According to RPBE//r2SCAN+rVV10, the etch step (*Si)3Si• + SF4(g) → (*Si)3SiF + SF3(g) (the dangling bond taking F from SF4) on H-terminated Si(111) (one H per surface Si atom) (periodic slab with a lateral area of 1.15 nm²) (remark: not checked against measurements) has an adsorption energy before reaction (negative if bound) of 0.13 eV and a reaction energy (from the separated reactants to the adsorbed products, before desorption) of -1.68 eV. According to ωB97M-V//r2SCAN+rVV10, the reaction O-H* + SiHCl3 → O-SiHCl2* + HCl (first ligand exchange) on OH-terminated amorphous SiO2 (4.1 OH/nm²) (1.45 nm² slab cell) (remark: not checked against measurements; one patch of a glass that a learned potential made) has an adsorption energy before reaction (negative if bound) of -0.68 eV, a reaction energy (from the separated reactants to the separated products) of -0.32 eV, a reaction energy (from the separated reactants to the separated products, at the best site found) of -0.60 eV, a reaction energy (from the separated reactants to the adsorbed products, before desorption) of -0.64 eV and a desorption energy of the gaseous product of 0.32 eV. According to rev-vdW-DF2//r2SCAN+rVV10, the etch step (*Ge)(*Si)SiF2 + HF(g) → (*Si)SiF3 + *GeH (HF breaking the Si-Ge back bond; once the site has reacted with 1 F2) on (100)-(2×1) Si0.5Ge0.5 with one F on each dimer atom (initial bonded neighbors of one Si at the site: F 1.59 Å, F 1.59 Å, Si 2.34 Å, Ge 2.38 Å, 1.22 nm² slab cell) (remark: not checked against measurements; one random arrangement of the alloy) has an adsorption energy before reaction (negative if bound) of -0.44 eV and a reaction energy (from the separated reactants to the product) of -0.85 eV.